Computed values

- SrSnO3 [R-3c]: DD-RSH-CAM calculated bandgap energy 4.69 eV; vs experiment: SrSnO3 (Pnma): band gap 4.16 eV
- As2S2Se [R3m]: MACE-MPA-0+D3(BJ) (machine-learned potential) C44 5.77 GPa, Poisson's ratio (Hill) 0.320
- antiperovskite Gd3AlC, -2.4% biaxial strain in the (001) plane: PBEsol+U magnetic moment per atom 4.27 μB/atom
- InGaV2O8 [C2/m]: WC me* 2.63 m_0
- Sc2AsS [R-3m]: PBEsol density of states within about 0.2 eV of the Fermi energy 0.372 states/eV per atom, mean carrier speed at the Fermi energy 6.228 10⁵ m/s, modulus of rigidity (Hill average) 64.30 GPa, modulus of elasticity (Hill average) 158.5 GPa, C11 179.0 GPa, C12 49.35 GPa
- AsSCl [P3m1], on the lattice of SbSCl: HSE06+D3(BJ) calculated minimum direct band gap 2.102 eV
- CaNiC [P42/mmc], on the lattice of CaNiN: SOGGA density of states within about 0.2 eV of the Fermi energy 0.410 states/eV per atom, maximum local spin moment 0.000 Bohr magnetons
- VIr2Ni2 [C2/m]: HSE06 lowest ω_opt(Γ) (< 0 if imaginary) 109.5 cm-1